First-principles data

Cd$_8$Al$_8$BiSb$_7$Te$_8$ in P1, No. 1 was studied in HSEsol, where its calculated E$_{gap}$ equals 1.66 eV.

Within DFT-r2SCAN, Cs$_2$Pt$_3$Se$_4$ in Fmmm, No. 69 is found to have a rigidity modulus of 9 GPa and a Young modulus of 24 GPa.

Mo on Ta's site in BaTa2O6 in P-31m was studied in the study of a defect in HSE06 (with r²SCAN's lattice and size correction), where its depth of the defect donor level from the conduction band edge (HSE06 hybrid functional) equals 3.04 eV, its acceptor transition level of the defect above the valence band maximum (HSE06) equals 4.39 eV and its HSE06 energy separation between the deepest defect level and the nearest band edge equals 2.93 eV.

TiGeTe6 in C2/m was studied in HSE06 with spin-orbit coupling, where its HSE06 direct–fundamental gap difference including SOC equals 0.14 eV and its HSE06 band gap reduction due to spin-orbit coupling equals 0.08 eV.

Within DFT-r2SCAN, Al$_4$SnC$_4$ in P6$_3$mc, No. 186 (remark: no self-trapped carrier was found) is found to have a hole self-trapping energy of 0.00 eV.

Within DFT-r2SCAN, Zr$_4$Ta$_2$C$_5$ in C2/m, No. 12 is found to have an equilibrium crystal shape (ECS) elongation of 1.04, a flatness of the minimum-surface-energy crystal shape of 1, a surface area fraction of the dominant form on the equilibrium crystal shape of 65.5 %, a weighted surface energy γ̄ (Wulff shape) of 1.96 J/m2, an energy of formation for a particle 5 nanometres in size of -0.681 eV per atom and a sphericity of the Wulff shape of 0.82.

Within PET-MAD, in a cluster expansion on structures that the potential relaxed and DFT didn't, BiIn$_3$Te$_2$ in I4/mmm, No. 139 (pair: Bi Te) is found to have an antisite concentration at 1000 K from a cluster expansion fitted to a machine-learned potential of 66.7 % and an E$_{ord}$ (MLIP-CE) of 12 meV atom⁻¹.

BaRhBi in Pnma, No. 62 was studied in DFT-r2SCAN, where its magnetic moment per atom equals 0.00 μ_B/atom.

Within DFT-r2SCAN, the NaCl-type holmium antimonide (100) surface is found to have a surface energy γ of 0.62 J/m2.

Within DFT-HSE06, zinc-blende beryllium telluride is found to have a calculated smallest valence-to-conduction band separation at the same k-point of 4.47 eV, a calculated E$_{gap}$ with SO coupling of 2.35 eV, a theoretical density of 5.07 g cm⁻³ and an energy relative to competing phases of -500 meV atom⁻¹. When BeTe (F-43m) is measured, the smallest direct gap is 4.1 eV (zinc blende, 300 K, optical reflection), the band gap is 2.8 eV and the density is 5.09 g/cm³ (zincblende, calculated density).

A neutral Ni vacancy (VNi) in Mg$_3$Ni$_3$MnO$_8$ in R-3m, No. 166 was studied in r²SCAN+U, where its total magnetic moment difference (cell with one vacancy minus perfect cell) equals -4 Bohr magnetons.

Within r²SCAN+D4, Sb3AsS6 in Cm (no spin) is found to have a theoretical density of 4.29 g cm⁻³.

Within DFT-r2SCAN, CaY$_2$Se$_4$ in P2/m, No. 10 is found to have a ΔE$_f$ of -2.22 eV per atom.

brookite TiO2 in Pbca was studied in DFT-HSE06, where its calculated E$_{gap}$ equals 3.87 eV. When it is measured, the band gap is 3.0 eV (brookite).

BaSiO3 in C2/c was studied in DFT-r2SCAN (remark: without LO-TO splitting), where its highest phonon wavenumber at q = 0 (without LO–TO splitting) equals 1118 cm^-1.

the Pd$_4$Cu$_5$Si (201) surface in P-1, No. 2 was studied in DFT-r2SCAN, where its surface energy γ equals 1.50 J/m2.